First-principles data

[LAK on r²SCAN geometries] amorphous InGaZnO4, Zn atom (bonded to 4 O; 2.80 Å from the defect) at an O vacancy holding one H (charge +1; as H on metal; the missing O was bonded to 1 In and 3 Zn; nearest metals Zn at 1.9 Å, Zn at 2.0 Å, In at 2.0 Å, Zn at 2.8 Å and Zn at 3.3 Å) (remark: such values missed their lab check; a learned potential made the glass; includes a lasting rearrangement of the glass): C_Q(⁶⁷Zn) = -16.8 MHz
[ωB97M(2)//PBE0-D3(BJ)] gas-phase reaction cyclo[CH(SiI3)CHCHCHCH] → cyclo[CHCHCHCHCHI] + SiI2 (remark: not checked against measurements): reaction enthalpy ΔrH at T = 298 K = 281.3 kJ mol⁻¹